{"formula": "InGa2As2Bi", "sg": "P3m1", "xc": "DFT (PBEsol)", "remark": "doubtful", "electronic DOS in a window of about ±0.4 eV centered on the Fermi energy [states/eV per atom]": 0.171}
{"formula": "2H-Ge", "case": "substitutional Al impurity, +2.4% equibiaxial strain parallel to (0001), Al doping level 3.12%", "xc": "SCAN", "theoretical electronic gap between occupied and empty levels [eV]": 0.000}
{"formula": "ilmenite CdSnO3", "sg": "No. 148", "xc": "DFT (PBEsol)", "enthalpy of formation [eV/atom]": -1.51}
{"formula": "In2GaAsSb2(0 1 0) slab", "sg": "No. 44", "case": "film 8.6 angstroms in thickness", "xc": "r2SCAN meta-GGA", "theoretical band-gap energy [eV]": 0.00}